| Compound | Space group | Theory | Result |
|---|---|---|---|
| In2Al2BAs5 | Cm, No. 8 | PET-OMat-S+D3(BJ) (machine-learned potential) | Hill-averaged shear modulus GH 34.97 GPa; aggregate Young's modulus Y (VRH) 89.93 GPa; maximum phonon frequency at Γ (simulation cell) 593.5 cm⁻¹; Poisson's ratio from the Hill-averaged bulk and shear moduli 0.286; Vickers hardness predicted by an empirical model 5.280 GPa; polycrystalline P-wave velocity 4.876 km/s |
| Mg3PdAl3SnGe | P-6, No. 174 | MACE-MPA-0 (machine-learned potential) | Hill-averaged shear modulus GH 25.83 GPa; aggregate Young's modulus Y (VRH) 68.87 GPa; maximum phonon frequency at Γ (simulation cell) 293.4 cm⁻¹; energy relative to the composition-weighted average of Mg3PdAl3Ge2 and Mg3PdAl3Sn2 in their P-62m forms 5.423 meV per atom; Poisson's ratio from the Hill-averaged bulk and shear moduli 0.333; polycrystalline P-wave velocity 4.874 km/s |
| SrCoO6At | P312, No. 149 | GGA-PBEsol | Hill-averaged shear modulus GH 46.54 GPa; aggregate Young's modulus Y (VRH) 120.8 GPa; second-order elastic constant C11 210.0 GPa; second-order elastic constant C12 96.33 GPa; second-order elastic constant C13 58.05 GPa |
| K2AlF6 | P-3m1, No. 164 | GGA-PBEsol | Hill-averaged shear modulus GH 11.97 GPa; aggregate Young's modulus Y (VRH) 31.60 GPa; second-order elastic constant C11 51.66 GPa; second-order elastic constant C12 23.83 GPa; second-order elastic constant C13 19.50 GPa; second-order elastic constant C33 38.56 GPa |